According to MACE-MPA-0 (machine-learned potential), the point defect N_C in AgRbC₂ [P4/mmm] (1 out of 16) has a substitution energy E_sub of -1.75 eV.
According to LDA, germanium [P3̄m1] has a theoretical HOMO-LUMO gap of 0.000 eV.